HISS run on P-for-Si substitution at an undercoordinated Si site (three Si–N back bonds, one dangling bond) near the interface in SiO2-capped Si3N4, depth in a-Si3N4 = 6.8 Å, relative to interface 1 (remark: one site in one model; not checked against measurements) finished: passivation reaction energy (negative if exothermic) exchanging atoms with black P and Si (Fermi level at mid-gap of amorphous Si3N4) = 2.16 eV
HSE06 run on a Si dangling bond (backed by two Si and one O) with P in place of the Si near the interface of HfO2 on Si(001), 0.6 Å into the Si from interface 2, the lower (001) face of Si against HfO2 (remark: one site in one model; not checked against measurements) finished: passivation reaction energy (negative if exothermic) exchanging atoms with black P and Si (Fermi level at mid-gap of Si) = -0.47 eV